DFT results

Calculations on TiV3C2As2 in Cm with r2SCAN meta-GGA (remark: doubtful: the average over energy may be far from the value at the Fermi level itself, and can even change the other way) yield a DOS near E_F (about ±0.4 eV) of 0.417 states/eV per atom.
Calculations on K substituting for Sr in α-Sr2VO4 in I4/mmm (1 in 10) with r2SCAN+rVV10 yield a DOS near E_F (about ±0.4 eV) of 0.251 states/eV per atom, a DOS spin polarization near E_F of 88.33 %, a total magnetic moment per cell of 3.951 μ_B and a largest atomic spin magnetic moment of 0.720 μ_B.
Calculations on MnCo2Ge in Fm-3m with DFT (PBEsol) yield a DOS near E_F (about ±0.4 eV) of 0.401 states/eV per atom, a DOS spin polarization near E_F of 62.67 % and a largest atomic spin magnetic moment of 2.984 μ_B. As measured, it has an ordered moment of 3.6 μB (L21, for Mn).
Calculations on the Pd_Ge defect in dinickel germanide in P6_3/mmc, No. 194 (1 of 12 replaced) with HSE12s yield a DOS near E_F (about ±0.4 eV) of 0.378 states/eV per atom.
Calculations on I substituting for S (site 2 of 3) in a sheet of MoVS3Se (8.33% I) with HSE06 hybrid DFT yield a DOS near E_F (about ±0.4 eV) of 0.267 states/eV per atom.
Calculations on a neutral La vacancy in La2AsSb in P63/mmc (32-atom cell) with rev-vdW-DF2 yield a DOS near E_F (about ±0.4 eV) of 0.435 states/eV per atom.
Calculations on the neutral Nb_Ti defect (site 1 of 3) in NbTi5Si6 in Immm, No. 71 (cell size N_atoms = 24) with r2SCAN meta-GGA yield a DOS near E_F (about ±0.4 eV) of 0.535 states/eV per atom.
With SCAN, we obtain for TiInNi2O6 in R3, No. 146 a DOS near E_F (about ±0.4 eV) of 0.203 states/eV per atom, a DOS spin polarization near E_F of 99.90 % and a largest atomic spin magnetic moment of 1.395 μ_B.